Calculated properties

According to r2SCAN, Zr [P6_3/mmc, hexagonal] has a ρλ figure of merit along the worst transport axis of 13.0 ×10⁻¹⁶ Ω m².